Calculated properties

With r²SCAN+rVV10, we obtain for monoclinic Cd₂Ge₂AsP₃ (C2) (under uniaxial strain of +1% in the [100] direction) an E(ε) − E(0) of 0.552 meV/atom and a uniaxial tensile stress (negative in compression) of 0.780 GPa. With DFT-PBEsol, we obtain for rhombohedral Ba₂Pt₃ (R3̄m) an incompressibility of 68 GPa. With DFT-r2SCAN, we obtain for C15b MgCu₄Sn an average volume per atom of 14.2 Å^3/atom. Calculations on tetragonal Cd₂SnSiSb₄ (I4̄) with TASK yield a conduction-band effective mass of 0.04 mₑ. With DFT-r2SCAN, we obtain for tetragonal BaPt₂Zn₂ (I4/mmm) an intrinsic resistivity at 300 K of 17.2 μΩ cm. With DFT-PBEsol, we obtain for cubic ordered Mg₀.₂₅Zn₀.₇₅Se (P4̄3m) (in the MgZn₃S₄ lattice) (remark: doubtful: two programs disagree under PBEsol) a lowest q = 0 optical phonon frequency ν_opt (minus sign if imaginary) of -26.28 1/cm. Calculations on 3R-MoS₂ (R3m) (under uniaxial strain of +3% in the [112̄0] direction) with SevenNet-0+D3(BJ) (machine-learned potential) yield a lowest q = 0 optical phonon frequency ν_opt (minus sign if imaginary) of 229.4 1/cm. Calculations on tetragonal BeCdGe₂Sb₄ (I4̄) with SevenNet-0 (machine-learned potential) (remark: without LO-TO splitting) yield a highest-frequency Γ mode without LO–TO splitting of 376 1/cm. Calculations on orthorhombic BiNO₂F₆ (Cmmm) with r²SCAN+D3(BJ) yield a conduction-band effective mass of 0.98 mₑ. With HSE03, we obtain for rhombohedral FrFeF₆ (R3̄m) (remark: doubtful) a m_h* (harmonic average over directions) of 6.725 mₑ. Calculations on hexagonal AlIn₂As₃ (P6₃22) with PBEsol+D3(BJ) yield an E_f of -0.04 eV per atom. Calculations on tetragonal W₂Al (I4/mcm) with DFT (LDA) yield a density of states within about 0.2 eV of the Fermi energy of 0.624 states/eV per atom. Calculations on K4CdAs2 (R-3m) (at 2 GPa) with DFT-r2SCAN yield a ΔV/V of -9.471 %. With AM05, we obtain for Sc2RuGa (P4/mmm) (at 1.5 GPa) (remark: without LO-TO splitting) a highest-frequency Γ mode without LO–TO splitting of 310 1/cm. With r²SCAN+rVV10+SOC, we obtain for tetragonal Cs₂HgGeSe₄ (I4̄2m) (under uniaxial strain of -1.2% in the [110] direction) an E(ε) − E(0) of 0.262 meV/atom and a uniaxial tensile stress (negative in compression) of -0.220 GPa. With r²SCAN+D3(BJ), we obtain for trigonal HfTa₂S₅Se (P3m1) (remark: without LO-TO splitting) a highest-frequency Γ mode without LO–TO splitting of 365 1/cm.